First-principles data

With DFT (r2SCAN), we obtain for CsLi2(SH)3 (P21/m) a mean Cs Bader volume of 39.5 Å³, a mean Li Bader volume of 3.7 Å³, a mean H Bader volume of 6.9 Å³ and a mean S Bader volume of 36.3 Å³.
Calculations on Rb2CeSm2Se6 (C2/m, #12) with hybrid DFT (HSE06) (remark: 4f levels left out) yield a calculated smallest direct band-gap energy Eg,dir of 2.14 eV.
With r2SCAN+rVV10, we obtain for Sr2MnInSe5 (Cmc2_1, #36) a closest In–Se contact distance of 2.51 Å, a closest Mn–Se contact distance of 2.58 Å and a closest Sr–Se contact distance of 3.02 Å.
Calculations on RhRuO4 (I4_1md, #109) with DFT (r2SCAN) yield a maximum local spin magnetic moment μ_spin within a sphere of 0.60 μ_B, an avg. spin splitting (VBM − 1 eV to VBM) of 0.112 eV, a mean spin-splitting energy over the first 1 eV of the unoccupied bands of 0.14 eV, a maximum spin polarisation of the current of 41 % and an energy of the lowest competing magnetic order relative to the lowest altermagnetic order of 10 meV per magnetic atom.